First-principles data

TASK on r²SCAN geometries run on heavily Ga-doped Si3Ge (P-4m2) with 1.56% substitution on the Ge sublattice (1.9×10²⁰ cm⁻³), ordered-alloy model without spin-orbit coupling, periodic arrangement of neutral dopant atoms, undoped bulk r2SCAN cell dimensions (remark: not checked against measurements) finished: rms hole–defect scattering matrix element of the dopant multiplied by supercell volume Ω, for q = 0.40 Å⁻¹ at 0.08 eV from the valence band maximum = 220 eV Å³